Calculated properties

Q: What does optB88-vdW give for ZrVSn (P4/nmm) (same cell size and shape as ZrTiSn)?
A: The density of states within about 0.2 eV of the Fermi level is 0.655 states/eV per atom.